Calculated properties

| compound | symmetry | case | functional | remark | result |
|---|---|---|---|---|---|
| Ag (silver) | Fm-3m, no. 225 | vacancy-trapped nitrogen, relative to the vacancy-free host, N adjacent to 5 Ag, NH3 as N source and H2 as by-product | r2SCAN+rVV10 on rescaled r2SCAN geometries | not checked against measurements; a site further from the vacancy may bind it more | solution energy without ZPE correction 4.89 eV; solution energy with zero-point vibrational energy (ZPVE) evaluated at the r2SCAN level 4.43 eV |
| Ru2Al3 | I4/mmm | Ni on Ru's site | r2SCAN meta-GGA | not checked against measurements | Ni impurity formation energy, referenced to bulk Ni and bulk Ru 0.42 eV |
| Ca atom inserted into amorphous Ta3N5 | - | total charge +2, E_F halfway between the band edges, sample mean over cells with the metal at each cell's lowest-energy site | r2SCAN meta-GGA | not checked against measurements; a learned potential made the glass | E_sol (ref. bulk Ca) -5.03 eV; solution energy with a gas-phase Ca atom as reference -7.14 eV |
| TiB2 (titanium diboride) | P6/mmm, no. 191 | interstitial germanium atom | PBEsol on r2SCAN geometries | not checked against measurements; may not be converged with the cell's size; it pushes an atom of B off its site | solution energy of Ge relative to bulk Ge 9.45 eV |
| Ta2AlC | P6_3/mmc, no. 194 | palladium replacing carbon | PBEsol on r2SCAN geometries | not checked against measurements | solution energy of Pd relative to bulk Pd and diamond 7.05 eV |
| RuTi | Pm-3m | Pd on Ti's site | RPBE on r2SCAN geometries | not checked against measurements; may not be converged with the cell's size | Pd impurity formation energy, referenced to bulk Pd and bulk Ti 2.06 eV |
| NiSi2 (nickel disilicide) | Fm-3m, no. 225 | cadmium replacing silicon | r2SCAN meta-GGA | not checked against measurements | Cd impurity formation energy, referenced to bulk Cd and bulk Si 0.60 eV |
| Ti5Si3 (pentatitanium trisilicide) | P6_3/mcm, no. 193 | lanthanum replacing silicon, chemical-potential range limited by precipitation of the pure elements or by vacancies forming spontaneously, without other compounds as competing phases | optB86b-vdW on r2SCAN geometries | not checked against measurements | La impurity formation energy in the Ti-rich limit, referenced to bulk La 3.12 eV; La impurity formation energy in the Si-rich limit, referenced to bulk La 5.19 eV |
| an extra Nb atom in amorphous Ti38B25N37 | - | relaxed from the largest voids, mean over sites | PBEsol on r2SCAN geometries | not checked against measurements; a learned potential made the glass; the glass settled further at some sites | E_sol (ref. bulk Nb) -0.92 eV |
| Pd2Si (palladium silicide) | P-62m, no. 189 | zinc replacing silicon, energetically preferred site among the inequivalent ones | PBEsol on r2SCAN geometries | not checked against measurements | Zn impurity formation energy, referenced to bulk Zn and bulk Si 0.83 eV |
| MoC | P-6m2 | Ge on Mo's site, rich limits set by the pure elements or spontaneous vacancies, ignoring other compounds | r2SCAN meta-GGA | not checked against measurements | Ge impurity formation energy in the Mo-rich limit, referenced to bulk Ge 5.27 eV; Ge impurity formation energy in the C-rich limit, referenced to bulk Ge 4.84 eV |
| NbSi2 (niobium disilicide) | P6_222, no. 180 | antimony replacing silicon | r2SCAN meta-GGA | not checked against measurements | Sb impurity formation energy, referenced to bulk Sb and bulk Si 1.51 eV |